Compound, Space group, Theory, Result
Tl2SiSe2S, C2/m, r2SCAN+rVV10, calculated minimum direct band gap 1.90 eV; calculated Eg^SOC 1.72 eV
V6FeAl, Pm-3, r²SCAN, spectral reflectance R(λ) at 450 nm 59 %; spectral reflectance R(λ) at 550 nm 64 %; spectral reflectance R(λ) at 633 nm 66 %; spectral reflectance R(λ) at 650 nm 67 %